- C54 TiSi2 [Fddd], (010) surface, 4.1 Å film: DFT-LDA surface energy 2.28 J/m2
- NiAs-type CrSb [P63/mmc], (11-20) surface, 4.0 Å film: revPBE (remark: doubtful: it includes the strain energy of another functional's geometry) surface energy 0.60 J/m2
- TaNb2C3 [P-3m1], (10-10) surface, 8.2 Å film: DFT (PBE) (remark: doubtful: it includes the strain energy of another functional's geometry) surface energy 3.18 J/m2
- Ni2Si [Fm-3m], (110) surface, 13.2 Å film: DFT (PBEsol) (remark: doubtful: it includes the strain energy of another functional's geometry) surface energy 1.82 J/m2
- hcp Cu [P63/mmc], (0001) surface, 22.7 Å film: MS2 (remark: doubtful: it includes the strain energy of another functional's geometry) surface energy 1.70 J/m2 [expt.: Cu (Fm-3m): mean surface energy = 1.67 J/m² (solid-vapour, used for boundary data at 1065 C)]
- InGaAlBSb4 [Cm], (010)-oriented surface, 6.4 Å thin film: DFT-LDA (remark: doubtful: it includes the strain energy of another functional's geometry) surface energy 0.52 J/m2
- anatase (TiO2), (110)-oriented surface, 4.0 Å thin film: DFT-LDA surface energy 1.84 J/m2 [expt.: TiO2 (anatase, I41/amd): mean surface energy = 0.7 J/m²]
- Nb4CN2 [I-4m2], (100)-oriented surface, 6.6 Å thin film: PET-OMat-S (machine-learned potential) surface energy 1.47 J/m2
- La2Bi [I4/mmm], (100)-oriented surface, 4.6 Å thin film: DFT (PBEsol) surface energy 0.91 J/m2
- Ni2GeSi [P21/m], (010) surface, 5.1 Å film: DFT (PBE) surface energy 1.53 J/m2
- FeCo2 [P-6m2], (11-20)-oriented surface, 7.3 Å thin film: r2SCAN meta-GGA (remark: doubtful: it includes the strain energy of another functional's geometry) surface energy 1.77 J/m2
- Bi2O2Te [I4/mmm], (101) surface, 11.4 Å film: r2SCAN meta-GGA surface energy 0.43 J/m2
- CaWO4 [I41/a], (001)-oriented surface, 5.8 Å thin film: PET-MAD-S 1.6 (machine-learned potential) surface energy 0.54 J/m2
- LiRuGa2 [Fm-3m], (110)-oriented surface, 8.6 Å thin film: optB88-vdW (remark: doubtful: it includes the strain energy of another functional's geometry) surface energy 1.04 J/m2
- CoCuAl [F-43m], (110)-oriented surface, 9.8 Å thin film: r2SCAN meta-GGA (remark: doubtful: it includes the strain energy of another functional's geometry) surface energy 0.29 J/m2
- Zr2CSn MAX phase [P63/mmc], (11-20)-oriented surface, 5.0 Å thin film: DFT (PBE) (remark: doubtful: it includes the strain energy of another functional's geometry) surface energy 1.89 J/m2